ordered Hf₀.₅Zr₀.₅O₂ (P4̄m2), +1.2% strain applied along the [001] axis by DFT (PBEsol) → volume per atom 11.0 Å³/atom
La2RuAlO6 (Fm-3m) by DFT (PBE) (remark: doubtful: it includes the strain energy of another functional's geometry) → ΔH_f -2.70 eV/atom
YMgGe (Cmcm) by vdW-DF-cx (remark: doubtful: it includes the strain energy of another functional's geometry) → ΔH_f -0.62 eV/atom
ZnGeCl6 (R-3) by WC → hole effective mass (harmonic mean over directions) 0.918 m_e